DFT results

CH₃CH₂OH on Ru(0001) with 5.9 preadsorbed CH₃ per nm², surface cell area 1.02 nm² | rev-vdW-DF2 | adsorbate C–H bond length 1.10 Å | C–C bond distance in the adsorbate 1.51 Å | adsorbate C–O bond length 1.45 Å | adsorbate O–H bond length 0.99 Å